DFT results

product complex of the vapor-phase ligand redistribution GaF3 + BH3 → GaHF2 + BH2F, total electron spin 0; ωB97X-D3(BJ); entropy difference ΔS vs. free reactants (298 K, 1 bar) -142.4 J/(mol K); length of the additional F-B bond between the two reactants 1.54 angstrom; bond order (Mayer) of the additional F···B bonding interaction between the reactants 0.63; q_Hirshfeld (first reactant fragment) 0.09 e
copper (Cu) in Fm-3m, #225, N_i–P_Cu defect pair, separated by 3.34 Å, 3 host atoms adjacent to both, 6 Cu around N, 108-site supercell; RPBE on rescaled r²SCAN geometries (remark: not checked against measurements; may not be converged with the k-mesh); binding energy of the complex (positive if association is favoured) -0.008 eV
gas-phase dissociative ionization e⁻ + CH2tBu → Me2C=CH2⁺ + CH3 + 2 e⁻, parent molecule: neopentyl radical; r²SCAN-D4//ωB97X-D3(BJ) (remark: not checked against measurements); thermochemical reaction threshold ΔE(0 K) 9.58 eV
InGaZnO4 with an amorphous structure, Zn atom (bonded to 4 O; 3.43 Å from the defect) at an O vacancy (charge 0; the missing O was bonded to 3 In and 1 Ga; nearest metals In at 1.8 Å, In at 2.0 Å, In at 2.2 Å, Ga at 2.4 Å and Ga at 3.3 Å); DFT-r2SCAN (remark: such values missed their lab check; a learned potential made the glass); electric quadrupole interaction constant C_Q(⁶⁷Zn) -21.3 MHz; asymmetry parameter η of the electric field gradient tensor 0.60
silicon (100) surface in the 2×1 reconstruction with one chlorine atom bonded to each dimer atom, reacted MoO2Cl2 (turned into Cl3MoO2 (with Cl from the slab, on Si)), adsorbed at an areal density of 0.85/nm²; r²SCAN on r²SCAN+rVV10 geometries (remark: other products may be lower); ΔVL on adsorption with respect to the adsorbate-free substrate 0.06 eV
aqueous cleavage of the Si-Si bond of Si(SiH3)(PH2)(OH)-SiH3 (a cluster model of silicon with phosphorus) by HF2⁻, 3 additional explicit water molecules, 1 M etchant, associative mechanism; LC-ωPBE-D3(BJ)/SMD//B3LYP-D4 (remark: this method missed its lab check); ΔG of the reactant complex vs. separated reactants (25 °C) 22.3 kJ mol⁻¹; G_rel of the 1st TS (Si–F formation with 2-fold H transfer, 25 °C, separated reactants as reference) 57.1 kJ mol⁻¹; Gibbs free energy of the intermediate (adduct) relative to the separated reactants at 25 °C 46.8 kJ mol⁻¹; ΔG‡ of TS2 for Si–Si scission with 3 H transfers at 25 °C, measured from the separated reactants 96.8 kJ mol⁻¹; ΔG of the product complex vs. separated reactants (25 °C) -78.8 kJ mol⁻¹
adsorbed platinum cluster of 6 atoms on clean GaN(10-10), unreacted adsorbed state; r²SCAN+rVV10 (remark: this method missed its lab check; a larger cell may hold a lower, longer shape); energy of the heaped or upright form less the flat-lying form -0.14 eV
F_O in amorphous In-Ga-Zn-O (In:Ga:Zn = 2:2:1), Q = +1, fluoride ion, CN = 3, r(In–F) = 2.13/2.21/2.42 Å; DFT-r2SCAN (remark: a learned potential made the glass); harmonic frequency of the defect's highest localized mode with the host clamped 378 1/cm; AIM charge q(F) of that atom -0.78 e
the gas-phase ligand exchange Cu(iPr-amd) + SiH2Cl2 → CuCl + SiH2ClN(C(CH3)(NCH(CH3)2))(CH(CH3)2), iPr-amd: N,N'-diisopropylacetamidinate; ωB97X-D3(BJ); activation entropy at 298 K and 1 bar relative to the separated reactants on the singlet surface -199.2 J/(mol K); ZPVE term in the enthalpy barrier for the singlet channel with respect to infinitely separated reactants 6.4 kJ mol⁻¹
amorphous silicon nitride with 20 at.% incorporated H (SiN:H, simulated as Si44N62H26), reaction Si-N + NH3 → Si-NH2 + H-N of one molecule with one Si-N bond, one site chosen for a low TS energy: bond length 1.78 Å, Si under attack bound to 1 H and 3 N, departing N bound to 3 Si at 107° and 120° from the bond; r²SCAN+rVV10 (remark: the glass is a bond-switching model; rough, as the saddle's unstable mode wasn't resolved); transition-state ΔZPE with respect to the free molecule and the bare glass 0.12 eV
otherwise clean AlN(11-20), reaction NH2* → NH* + H* (decomposition of an adsorbed fragment; the group's H moves to a surface N atom that is three or more bonds from its site, and its N atom bonds to a surface Al atom that is two bonds from its site) at two bonded surface atoms (Al-NH2 and N-H), A_cell = 1.07 nm²; rev-vdW-DF2//r²SCAN+rVV10 (remark: not checked against measurements); reaction energy 1.51 eV
interfacial F in the Mo(110)/Si3N4(0001) coincidence interface (beta polymorph of Si3N4), areal solute density 1/1.05 nm⁻², commensurate 15:2 surface cells, θ = 19.5°, ε(Si3N4) = 3.6%, 1.5%; DFT-PBEsol (remark: the same calculation in r2SCAN missed its lab check; an idealized interface, with no sites tried inside the Si3N4; a lower, rearranged form isn't counted; the fracture surfaces are metastable; includes a transfer of charge that parted faces wouldn't have); effect of solute on work of separation, per solute atom, Rice-Wang (positive = cohesion-enhancing, negative = embrittling), Si3N4-side fracture surface carrying the solute -2.12 eV
β-Si3N4 in P63/m, Si on N's site next to a vacancy of N, charge 0, on the N site with 3 Si at 1.73 Å and the N site with 3 Si at 1.73 to 1.74 Å, atom: Si with 4 Si at 2.14 to 2.33 Å, part of the defect; r²SCAN ΔSCF (remark: such values missed their lab check; the frozen core may make Si's shifts 10 to 20% too large); Si 2p core-electron binding energy shift (ΔCEBE) relative to the pristine lattice -4.02 eV; initial-state Si 2p binding-energy shift with respect to the pristine crystal -3.15 eV; final-state relaxation contribution to the Si 2p BE shift from the perfect-lattice value -0.87 eV
breaking of the Ta-O bond in a cluster model of Ta2O5, TaO(OH)2-OTaO(OH)2, on reaction with F⁻ in the aqueous phase, 3 added explicit waters, c(etchant) = 1 mol/L, via initial addition of the new group to the metal; ωB97M-V/SMD//B3LYP-D4 (remark: this method missed its lab check; the metal has fewer neighbors than in many solids, so may react far more easily than its film; the metal may hold too few waters; ωB97M-V's barriers on metals are below measured ones; forms with a further bridge, which can be much lower, were left out); gas-phase electronic component of the free-energy barrier at 25 °C 113.7 kJ mol⁻¹; continuum solvation correction ΔΔG_solv to the free-energy barrier at 25 °C -47.1 kJ mol⁻¹; zero-point energy contribution to the Gibbs free energy of activation at 25 °C -4.2 kJ mol⁻¹; finite-temperature enthalpy correction to the Gibbs free energy barrier (without ZPVE) at 25 °C 1.3 kJ mol⁻¹; entropic component of the activation free energy (−TΔS, 25 °C) -6.6 kJ mol⁻¹
bare Ru(0001) slab, reaction [C6H15O3Si]* + HfCp(NMe2)3 → NMe2* + [C6H15O3Si]Hf(C5H5)(NMe2)2* (HfCp(NMe2)3 = (cyclopentadienyl)tris(dimethylamido)hafnium) at a full inhibitor layer of trimethoxy(propyl)silane (bound by Si(nPr)(OMe)3 → SiC6H15O3* + ½ H2; 1.9 per nm²), 1.57 nm² surface unit cell, gas-phase pressure of 10 Pa; transition-state theory on r²SCAN+rVV10 (remark: not checked against measurements; an unconfirmed saddle; with estimated vibrations); base-10 logarithm of the Arrhenius A factor for reaction from the adsorbed precursor state in s⁻¹ at 250 °C 8.4; base-10 logarithm of the unimolecular rate constant from the adsorbed state in s⁻¹ at 250 °C -13.8
bond cleavage in isolated Co(SiCl3)(CO)4⁻ giving Co(SiCl3)(CO)3⁻ + CO; ωB97M-V//ωB97X-D3(BJ) (remark: not checked against measurements; the double hybrid and the other functionals disagree); energy change on dissociation at 0 K 0.03 eV
an interstitial O2 molecule in amorphous In-Ga-Zn oxide (In:Ga:Zn = 3:2:1), at a site beside a void where it rests at charge 0 as a triplet O2 molecule, with O bonded to no metal, and O bonded to no metal, Fermi level at the conduction band minimum, against O2 gas; DFT-r2SCAN (remark: a learned potential made the glass; not checked against measurements, and a related check on crystals missed; without dispersion; one site in one model); formation energy at charge 0 0.12 eV; formation energy at charge -1 0.42 eV
B-Ta2O5 in C2/c, Ir on Ta's site; DFT-r2SCAN; Q_Bader(Ir), q = +4 2.67 e; Q_Bader(Ir), q = +3 2.56 e; Q_Bader(Ir), q = +2 2.46 e; Q_Bader(Ir), q = +1 2.34 e; Q_Bader(Ir), q = 0 2.15 e; Q_Bader(Ir), q = -1 1.93 e
amorphous phase of In-Ga-Zn-O with 2:1:3 cation stoichiometry, O atom (bonded to 1 Ga and 3 Zn; 3.42 Å from the defect) at an O vacancy (charge 0; the missing O was bonded to 1 In and 2 Zn; nearest metals In at 1.2 Å, Zn at 2.3 Å, Zn at 2.4 Å, In at 3.0 Å and Zn at 3.1 Å); DFT-r2SCAN (remark: not checked against measurements; a learned potential made the glass; includes a lasting rearrangement of the glass; with the core hole its sign may differ); initial-state ΔBE(O 1s) vs. the O mean in the defect-free film 0.36 eV; change in the atom's initial-state O 1s binding energy on introducing the defect 0.31 eV
the gas-phase reaction V(iPr)4 → V(iPr)3 + iPr; a collision-limit estimate on ωB97M-V//PBE0-D3(BJ) (remark: not checked against measurements); log10 of the upper-bound first-order rate constant (s⁻¹) in the high-pressure limit at 200 °C -0.2; log10 of the upper-bound first-order rate constant (s⁻¹) in the high-pressure limit at 300 °C 3.3; log10 of the upper-bound first-order rate constant (s⁻¹) in the high-pressure limit at 400 °C 5.8
gaseous P(vinyl), name: vinylphosphorus; binary-encounter-Bethe (BEB) theory on Hartree-Fock orbitals with an ωB97M-V threshold (remark: not checked against measurements); total electron-impact ionization cross section Q_ion(10 eV) 0.116 Å²; total electron-impact ionization cross section Q_ion(12 eV) 0.762 Å²; total electron-impact ionization cross section Q_ion(15 eV) 1.97 Å²; total electron-impact ionization cross section Q_ion(20 eV) 3.82 Å²; total electron-impact ionization cross section Q_ion(30 eV) 6.42 Å²; total electron-impact ionization cross section Q_ion(50 eV) 8.29 Å²
amorphous ternary oxide containing indium and gallium in a mole ratio of 1 to 1, In atom (bonded to 6 O at 2.10 to 2.55 Å), defect-free, melt-quenched sample 4; LAK on r²SCAN geometries (remark: such values missed their lab check, which had only other elements; a learned potential made the glass; the sign means little, as η is near 1); ¹¹⁵In NQCC (C_Q) -139 MHz
neutral Fe atom interacting with a neutral Ga atom in vacuum, lowest electronic state located, positive if the negative end points away from Ga; scalar-relativistic r²SCAN; μ(R = 0.25 Å) -0.19 D; μ(R = 0.3 Å) 0.03 D; μ(R = 0.35 Å) -0.57 D; μ(R = 0.4 Å) -1.07 D; μ(R = 0.45 Å) -1.32 D; μ(R = 0.5 Å) -1.37 D
zinc-blende AlP in F-43m, Si on P's site, with the pure elements as reservoirs; r²SCAN with HSE06 band edges (remark: not checked against measurements); defect formation energy at mid-gap 2.83 eV; favoured charge state with the Fermi energy at the middle of the band gap -1 e